| formula | space group | system | theory | remark | substitution energy [eV] |
|---|---|---|---|---|---|
| monoclinic BaBiHK2 | P2/m | Rb incorporated on the Ba sublattice, site fraction 1/6 | MS2 | doubtful: it includes the strain energy of another functional's geometry | 1.09 |
| tetragonal Ca6Se8Y | I4/mmm | Ta incorporated on the Ca sublattice, site fraction 1/12 | r²SCAN+SOC | doubtful: it includes the strain energy of another functional's geometry | 2.26 |
| NiZnAs | F-43m | Al substituting for Zn, 1 in 8 | MACE-MPA-0 (machine-learned potential) | - | -0.66 |
| tetragonal O5SiSr3 | I4/mcm | K incorporated on the Sr sublattice (8-fold site), site fraction 1/12 | GGA-PBEsol | - | 4.03 |
| tetragonal CsP3Zn4 | P4/mmm | Ge incorporated on the P sublattice (8-fold site), site fraction 1/12 | AM05 | - | 0.98 |
| AuTlSb | Pna21 | Ag substituting for Tl (site 2 of 2), 1 in 8 | PET-OMat-S (machine-learned potential) | - | 0.58 |
| tetragonal AlCrCu | P4/nmm | Cd incorporated on the Al sublattice, site fraction 1/8 | PET-OMAD-S (machine-learned potential) | - | 1.42 |
| tetragonal AuLaO | P4/nmm | Ni incorporated on the Au sublattice, site fraction 1/16 | r²SCAN+rVV10 | - | 2.20 |
| TiCu6Al6 | C2/m | Pb substituting for Al (site 2 of 3), 1 in 12 | GGA-PBEsol | - | 1.85 |
| 2H-Se2W | - | Ir incorporated on the W sublattice, site fraction 1/8 | GGA-PBEsol | doubtful: it includes the strain energy of another functional's geometry | 2.92 |
| monoclinic ordered CdS0.2Te0.8 | Cm | Se incorporated on the Te sublattice (site 4 of 4), site fraction 1/12 | LDA | doubtful: it includes the strain energy of another functional's geometry | -0.34 |
| trigonal AgAl8CuW2 | P312 | Ta incorporated on the W sublattice (next to 9 Al and 3 Cu), site fraction 1/6 | r²SCAN | - | -0.25 |
| Hf2Pd3In | P-3m1 | Mg substituting for In, 1 in 6 | HSE | - | 0.17 |
| tetragonal CoGa2Mn | I4/mmm | Cd incorporated on the Ga sublattice, site fraction 1/16 | GGA-PBEsol | - | 1.34 |
| Ti2Ni | Fd-3m | Ag substituting for Ti (6-fold site), 1 in 16 | rMS-RPBEl | doubtful: it includes the strain energy of another functional's geometry | 1.12 |
| monoclinic Ba2BiNbO6 | C2/c | Pb incorporated on the Ba sublattice (site 2 of 2), site fraction 1/8 | HSE | - | 3.81 |
| anatase O2Ti | - | Pt incorporated on the Ti sublattice, site fraction 1/10 | PET-OMat-S (machine-learned potential) | - | 8.56 |
| TaW2SnS8 | - | Cl substituting for S (next to 3 W) in a sheet, 1 in 32 | GAM | - | 0.22 |
| Nb3Ru | Fm-3m | Hf substituting for Nb (next to 8 Nb), 1 in 24 | GGA-PBEsol | - | 0.48 |
| H4Pb2CuO4Cl2 | P4mm | Se substituting for Cl (1-fold site), 1 in 4 | GGA-PBEsol | - | 2.31 |
| 4Hc-TaSe2 | P63mc | Sn substituting for Se (site 1 of 4), 1 in 24 | HSE06+D3(BJ) | doubtful: it includes the strain energy of another functional's geometry | 1.66 |
| orthorhombic AlNZr3 | Cmcm | Hf incorporated on the Zr sublattice (14-fold site), site fraction 1/18 | r²SCAN+SOC | doubtful: it includes the strain energy of another functional's geometry | 0.09 |
| CuAu-ordered CuInS2 | P-4m2 | Li substituting for Cu, 1 in 8 | r²SCAN | - | -1.94 |
| cubic AuCNi3 | Pm-3m | N incorporated on the C sublattice, site fraction 1/7 | GGA-PBEsol | - | -0.84 |